Simulation summary

Task: estimate the r²SCAN result for Al on Zr's site next to interstitial H in HfZrO4 (Pc) (net spin 0 μB at charge 0 and 1 μB at charge -1) (remark: one charge is never the lowest (negative U); one charge would lose its carrier to a band; this method missed its lab check).
Answer: transition level above valence band (0/-1) 4.53 eV and transition level below conduction band (0/-1) -0.06 eV

Task: estimate the r²SCAN result for the Va_Ga–H_i pair in zinc-blende gallium monoarsenide (in its lowest form at each charge) (remark: the spin is unsure).
Answer: transition level above valence band (0/-1) 0.12 eV, pressure coefficient of the transition level's height above the valence band (0/-1) -9 meV/GPa and pressure coefficient of the transition level's depth below the conduction band (0/-1) 120 meV/GPa

Task: estimate the r²SCAN result for amorphous La2Si2O7 with one added Ag atom (mean over cells' lowest sites) (remark: not checked against measurements; a learned potential made the glass).
Answer: transition level above valence band (+2/+1) 0.47 eV and transition level above valence band (+1/-1) 3.39 eV

Q: What does HISS give for As_O in baddeleyite (zirconium(IV) oxide) (on the O site with 3 Zr neighbours at a mean 2.09 Å, net spin 0 μB at charge +5 and 1 μB at charge +4, in a metastable form at charge +4) (remark: it has rearranged away from the named sites; one charge is never the lowest (negative U); this method missed its lab check)?
A: The transition level above valence band (+5/+4) is 3.66 eV and the transition level below conduction band (+5/+4) is 2.48 eV.

Task: estimate the DD-r2SCAN result for the F_O–La_Hf pair in ferroelectric orthorhombic hafnium(IV) oxide (in its lowest form at each charge) (remark: not checked against measurements).
Answer: transition level above valence band (0/-2) 6.01 eV, pressure coefficient of the transition level's height above the valence band (0/-2) 9 meV/GPa and pressure coefficient of the transition level's depth below the conduction band (0/-2) 3 meV/GPa

Task: estimate the r²SCAN result for the Si_As–Va_B pair in c-boron monoarsenide (in its lowest form at each charge) (remark: not checked against measurements).
Answer: transition level above valence band (-1/-2) 0.79 eV, pressure coefficient of the transition level's height above the valence band (-1/-2) -6 meV/GPa and pressure coefficient of the transition level's depth below the conduction band (-1/-2) -1 meV/GPa

Q: What does r²SCAN give for the C_B–C_B pair in c-boron nitride (in its lowest form at each charge) (remark: not checked against measurements)?
A: The transition level above valence band (+1/0) is 3.51 eV, the pressure coefficient of the transition level's height above the valence band (+1/0) is 16 meV/GPa and the pressure coefficient of the transition level's depth below the conduction band (+1/0) is -13 meV/GPa.

Q: What does r²SCAN give for an extra Mn atom in organosilicate glass (SiCOH) with one methyl group to each Si (mean over cells' lowest sites) (remark: not checked against measurements; the glass is a bond-switching model)?
A: The transition level above valence band (+2/+1) is 2.45 eV and the transition level above valence band (+1/0) is 2.82 eV.

Q: What does DD-RSH-CAM give for Ag_Al in ordered In0.5Al0.5P (No. 115) (remark: less sure for a partly filled d or f shell; a charge may not be stable)?
A: The transition level above valence band (+2/0) is 0.10 eV and the transition level below conduction band (+2/0) is 2.28 eV.

Q: What does HISS give for the S_Si–S_Si pair in diamond cubic elemental silicon (net spin 0 μB at charge +2 and 1 μB at charge +1) (remark: this method missed its lab check)?
A: The transition level above valence band (+2/+1) is 1.07 eV and the transition level below conduction band (+2/+1) is 0.35 eV.

Q: What does DD-RSH-CAM give for Ta on Si's site in ZrSiO4 (I41/amd) (remark: spin-orbit coupling matters here, and is left out; less sure for a partly filled d or f shell; the carriers may be the host's own; a charge may not be stable; this method missed its lab check)?
A: The transition level above valence band (0/-3) is 7.11 eV and the transition level below conduction band (0/-3) is 0.89 eV.

Task: estimate the G₀W₀@r2SCAN + r2SCAN relaxation energies result for Nb_Ga in ordered Ga0.875Al0.125As (No. 216) (an ordered alloy, on the 4a site with 4 As neighbours at a mean 2.46 Å) (remark: spin-orbit coupling matters here, and is left out; less sure for a partly filled d or f shell; a charge may not be stable; not converged with the cell's size; not checked against measurements).
Answer: transition level above valence band (+2/+1) 0.17 eV

Q: What does r2SCAN with HSE06 band edges give for C_O in ordered Mg0.5Zn0.5O (No. 26) (an ordered alloy, on the 2a site with 2 Mg + 2 Zn neighbours at a mean 1.98 Å) (remark: an unsure finite-size correction; a charge may not be stable; the host's gap may be too narrow; the carriers probably lie mostly on the host's atoms)?
A: The transition level above valence band (+4/+3) is 1.57 eV, the transition level below conduction band (+4/+3) is 2.30 eV, the transition level above valence band (+3/+2) is 1.68 eV and the transition level below conduction band (+3/+2) is 2.18 eV.

Q: What does HSE06 give for the W_In–Va_Zn pair in InGaZnO4 (indium gallium zinc oxide) (No. 10) (with its cations ordered, on the In site with 6 O neighbours at a mean 2.19 Å, net spin 1 μB at charge +2 and 0 μB at charge +1)?
A: The transition level above valence band (+2/+1) is 0.39 eV and the transition level below conduction band (+2/+1) is 2.63 eV.

Task: estimate the r2SCAN+rVV10 on r2SCAN geometries result for amorphous La2O3 with one added Ga atom (mean over cells' lowest sites) (remark: not checked against measurements; a learned potential made the glass; charge or spin leaves the guest in some cells; a charge between them is left out, as it didn't stay on the guest).
Answer: transition level above valence band (+3/+1) 2.58 eV

Q: What does HSE06 give for Ru_i in Al7BN8 (No. 8) (an ordered alloy) (remark: a lower state may be missing; less sure for a partly filled d or f shell; the host's gap may be too narrow; this method missed its lab check)?
A: The transition level above valence band (+3/+2) is 0.83 eV, the transition level below conduction band (+3/+2) is 4.21 eV, the transition level above valence band (+2/0) is 2.14 eV, the transition level below conduction band (+2/0) is 2.91 eV, the transition level above valence band (0/-1) is 3.47 eV and the transition level below conduction band (0/-1) is 1.57 eV.

Task: estimate the HSE06 result for Au_Hf in HfSiO4 (hafnium(IV) silicate) (No. 141) (remark: spin-orbit coupling matters here, and is left out; less sure for a partly filled d or f shell; a charge may not be stable; the host's gap may be too narrow).
Answer: transition level above valence band (+1/0) 0.70 eV and transition level below conduction band (+1/0) 6.55 eV

Task: estimate the r²SCAN result for Sb on Si's site in Si2N2O (Cmc21) (net spin 0 μB at charge +1 and 1 μB at charge 0) (remark: this method missed its lab check).
Answer: transition level above valence band (+1/0) 2.39 eV and transition level below conduction band (+1/0) 3.24 eV

Q: What does DD-r2SCAN give for F_O in cubic scandium sesquioxide (net spin 0 μB at charge +1 and 1 μB at charge 0)?
A: The transition level above valence band (+1/0) is 5.86 eV and the transition level below conduction band (+1/0) is 0.86 eV.

Task: estimate the DD-RSH-CAM result for interstitial F in bixbyite In2O3 (Ia-3) (remark: a lower state may be missing; the guest may have taken a host atom's site; the host's gap may be too wide; this method missed its lab check).
Answer: transition level above valence band (+1/-1) 2.31 eV and transition level below conduction band (+1/-1) 1.37 eV

Task: estimate the HSE06 result for Si on C's site next to vanadium (V, which isn't a vacancy) on Si's site in 4H-SiC (P63mc) (in its lowest form at each charge) (remark: not checked against measurements).
Answer: transition level above valence band (0/-1) 2.23 eV, pressure coefficient of the transition level's height above the valence band (0/-1) 11 meV/GPa and pressure coefficient of the transition level's depth below the conduction band (0/-1) -9 meV/GPa

Q: What does HSE06 give for the Ge_Al–Zn_Al pair in sapphire (aluminum(III) oxide) (in its lowest form at each charge) (remark: the pair may not be bound; its two charges lie on unlike sites or axes; not checked against measurements)?
A: The transition level above valence band (0/-2) is 6.17 eV, the pressure coefficient of the transition level's height above the valence band (0/-2) is 38 meV/GPa and the pressure coefficient of the transition level's depth below the conduction band (0/-2) is 13 meV/GPa.

Task: estimate the DD-r2SCAN result for N on Ge's site next to interstitial O in diamond-cubic Ge (Fd-3m) (net spin 1 μB at charge 0 and 0 μB at charge -1).
Answer: transition level above valence band (0/-1) 0.33 eV and transition level below conduction band (0/-1) 0.38 eV

Q: What does r2SCAN+rVV10 with HSE06 band edges give for Ni_As in monoclinic diarsenic triselenide (on the 4e site with 3 Se neighbours at a mean 2.42 Å) (remark: less sure for a partly filled d or f shell; this method missed its lab check)?
A: The transition level above valence band (+1/0) is 0.23 eV, the transition level below conduction band (+1/0) is 1.77 eV, the transition level above valence band (0/-1) is 0.73 eV and the transition level below conduction band (0/-1) is 1.27 eV.